Computed values

With r2SCAN, we obtain for Pd5Au2Ga (space group I4/mmm) a shortest Pd–Ga distance of 2.69 Å, a nearest-neighbour Pd–Pd distance of 2.69 Å and a shortest Pd–Au distance of 2.85 Å.

Calculations on monoclinic Li₄HfRuO₆ (space group C2, no. 5) with r2SCAN yield a shortest Ru–O distance of 1.99 Å, a shortest Li–O distance of 2.04 Å and a shortest Hf–O distance of 2.07 Å.